{"compound": "an O vacancy with added 2 H near the interface of monoclinic HfO2(001) on amorphous SiO2", "system": "0.7 Å into the monoclinic HfO2 from interface 1", "method": "HSE06", "remark": "one site in one model; a metastable level; the passivant doesn't stay bonded at the defect; its depth differs with its charge; this method missed its lab check", "trap energy above the monoclinic HfO2 valence band, +3/+2 transition [eV]": 1.37}